Compound & Space group & Case & Functional & Remark & Result \\
\hline
SrAlBi2 intermetallic & P4/mmm & - & mTASK & - & density of electronic states g(E) within roughly 0.4 eV on either side of the Fermi level 0.369 states/eV per atom \\
Ti2Cd intermetallic & I4/mmm & - & r2SCAN meta-GGA & - & density of electronic states g(E) within roughly 0.4 eV on either side of the Fermi level 0.682 states/eV per atom \\
LaFe2Sn2 intermetallic & I4/mmm & - & r2SCAN meta-GGA & - & density of electronic states g(E) within roughly 0.4 eV on either side of the Fermi level 0.604 states/eV per atom; spin polarization ratio near the Fermi energy -49.11 %; maximum site-projected spin moment 2.986 μB \\
NbMoSe4 & P3m1 & 3 + 3 superlattice & GFN1-xTB (tight binding) & - & density of electronic states g(E) within roughly 0.4 eV on either side of the Fermi level 0.510 states/eV per atom \\
B2 RuAl & Pm-3m & - & rSCAN & - & density of electronic states g(E) within roughly 0.4 eV on either side of the Fermi level 0.743 states/eV per atom \\
CdCoNiIn intermetallic & F-43m & - & WC & not the ground state & density of electronic states g(E) within roughly 0.4 eV on either side of the Fermi level 0.782 states/eV per atom; spin polarization ratio near the Fermi energy -21.89 %; maximum site-projected spin moment 0.625 μB \\
zirconium nickel silicide (ZrNi2Si2) & I4/mmm & - & LAK & - & density of electronic states g(E) within roughly 0.4 eV on either side of the Fermi level 0.578 states/eV per atom \\
Ta3Nb3GaPt intermetallic & R3 & superlattice with 1/1 periodicity & GGA-PBEsol & - & density of electronic states g(E) within roughly 0.4 eV on either side of the Fermi level 1.125 states/eV per atom \\
BaLa2Fe intermetallic & R3m & - & vdW-DF3-opt1 & - & density of electronic states g(E) within roughly 0.4 eV on either side of the Fermi level 1.346 states/eV per atom \\
Sc3BiSbTe & P2/c & superlattice with 2/2 periodicity & GGA-PBEsol & - & density of electronic states g(E) within roughly 0.4 eV on either side of the Fermi level 0.425 states/eV per atom \\
zirconium tin sulfide (ZrSnS4) & C2/m & - & rev-vdW-DF2 & - & density of electronic states g(E) within roughly 0.4 eV on either side of the Fermi level 0.167 states/eV per atom \\
MnCoN2 & P-4m2 & 1 + 1 superlattice & rSCAN & - & density of electronic states g(E) within roughly 0.4 eV on either side of the Fermi level 0.721 states/eV per atom \\